formula & symmetry & method & remark & Mg$_{3}$Cu$_{5}$–Mg$_{3}$Ag$_{5}$ mixing energy (C222 endmembers as reference) [meV per atom] \\
\hline
orthorhombic Mg$_{3}$Cu$_{2}$Ag$_{3}$ & No. 21 & r2SCAN & doubtful: it includes the strain energy of another functional's geometry & 27.45 \\